According to HSE06@PBE, a (100) slab of β-Ga2O3 (C2/m) (film thickness 6.0 Å) has an ionization potential of 8.39 eV. At the HSE06@PBE level, a nanosheet of monoclinic InSe (layer number N = 1) shows an ionization potential of 5.83 eV. According to PBE0@PBE, a sheet of 1T-HfSe2 (P-3m1) (2 layers) has an ionization potential of 6.26 eV. At the PBE level, a (101) slab of rutile GeO2 (film thickness 4.8 Å) shows an ionization potential of 8.00 eV. At the PBEsol level, a sheet of SrBiTe2F (remark: doubtful: the k-mesh, or the interpolation on it, may be too coarse) shows an ionization potential of 5.16 eV. At the PBE level, a (010) slab of GeSi2N4 (P21/m) (film thickness 4.4 Å) shows an ionization potential of 5.92 eV. According to rVV10, a (001) slab of rutile MgF2 (film thickness 4.6 Å) has an ionization potential of 7.65 eV. At the SCAN level, a (11-20) slab of ordered MgTe0.25Se0.75 (R3m) (film thickness 8.7 Å) shows an ionization potential of 6.10 eV. At the PBE0@PBE level, a nanosheet of alpha-PbO (P4/nmm) (thickness of 5 layers) shows an ionization potential of 5.15 eV. At the PBE level, a (10-10)-oriented slab of GaP (~10 Å thick) shows an ionization potential of 5.22 eV. According to PBE, a (11-20) slab of PbSnTe2 (R-3m) (film thickness 9.2 Å) has an ionization potential of 4.63 eV. According to HSE06@PBE, a (100) slab of BaTa2O6 (Pbam) (film thickness 6.1 Å) has an ionization potential of 6.86 eV. At the PBEsol level, a (001)-oriented slab of SnO2 (thickness of about 8 Å, with substitution of the outermost Sn by Hf) shows an ionization potential of 5.12 eV. According to PBEsol, a (0001) slab of quartz (SiO2) (P3221) (film thickness 10.9 Å) has an ionization potential of 8.37 eV. When SiO2 (amorphous) is measured, the ionisation energy is 9.4 eV. At the PBE+D3 level, the (001) surface of GeSiO4 (P21/c) (7.0 Å film) shows an ionization potential of 7.19 eV. At the PBEsol level, a (11-20) slab of CdGeO3 (R-3c) (film thickness 7.9 Å) shows an ionization potential of 6.63 eV. At the PBE+D3(BJ) level, a sheet of MnS2 (P-1) (2 layers) shows an ionization potential of 5.62 eV. According to r²SCAN+rVV10, a nanosheet of ordered W0.5Mo0.5O3 (Pmc21) (thickness of 3 layers) (remark: doubtful) has an ionization potential of 9.17 eV. At the LDA level, a nanosheet of BiSbTe3 (R3m) (thickness of 3 layers) shows an ionization potential of 5.02 eV. According to r²SCAN, the (11-20) surface of AlBSb2 (R3m) (4.0 Å film) has an ionization potential of 5.37 eV. According to LDA, a nanosheet of ordered Sn0.25Ge0.75I2 (R-3m) (thickness of 2 layers) has an ionization potential of 5.72 eV. According to PBE, a (110) slab of Cs2YAgF6 (Fm-3m) (film thickness 10.0 Å) has an ionization potential of 5.92 eV. At the r²SCAN level, a (11-20) slab of rhombohedral LaAlO3 (R-3c) (film thickness 10.7 Å) shows an ionization potential of 6.43 eV. At the PBE level, a (10-10) slab of 4H-SiC (hydrogen-terminated film, 5.4 Å thick) shows an ionization potential of 5.10 eV. At the PBEsol level, the (110) surface of beta-Zn2V2O7 (C2/m) (15.1 Å film) shows an ionization potential of 7.42 eV. According to PW91, a (11-20) slab of K4ZnPAs (R3m) (film thickness 8.5 Å) has an ionization potential of 2.38 eV. At the LDA level, a (010) slab of ordered Sc0.5Al0.5N (Pna21) (film thickness 10.3 Å) shows an ionization potential of 4.71 eV. According to r²SCAN, a (11-20) slab of Ga2AlSb3 (P3m1) (film thickness 4.4 Å) has an ionization potential of 5.14 eV. At the BLYP level, a nanosheet of GeSb2Te4 (remark: doubtful) shows an ionization potential of 4.22 eV. According to PBE, the (11-20) surface of CaGaGeH (P3m1) (10.4 Å film) has an ionization potential of 4.16 eV. At the PBE level, the (001) surface of TiGe2O6 (C2) (17.6 Å film) shows an ionization potential of 8.13 eV. According to PBEsol, the (010) surface of Cs2O6BrCl (Cm) (12.8 Å film) has an ionization potential of 6.50 eV.